Calculated properties

Within an optimally tuned hybrid (PBE-based), CaF2 (P-62m, hexagonal) is found to have a theoretical direct–fundamental bandgap difference (optimally tuned hybrid functional) of 0.00 eV, a tuned fraction of short-range exact exchange of 43.9 % and a spatial spread of the Wannier orbital on which the hybrid functional is tuned of 0.63 Å².